First-principles data

PBEsol predicts that monoclinic ordered BaSnHf0.5Zr1.5O6 (#8) has an energy of mixing from BaSnZr2O6 and BaSnHf2O6 in the Pmm2 structure of 0.377 meV/atom.